First-principles data

α-cristobalite SiO<sub>2</sub>(101) with 4.9 Q3 silanols (single Si-OH) per nm², reaction O-Fe(C5H5)* + H2 → O-FeH* + CpH (co-reactant's ligand exchange; following O-H* + FeCp2 → O-Fe(C5H5)* + CpH; the grafted Fe is bonded to one O and one OH of the surface), 1.63 nm² supercell by r2SCAN+rVV10 (remark: this method missed its lab check on barriers) -> activation energy from the adsorbed state 1.08 eV, TS energy vs. separated reactants 1.02 eV, reverse reaction barrier relative to the adsorbed product state 0.79 eV, overall activation energy, largest rise from any state to a later one, with desorption included 1.38 eV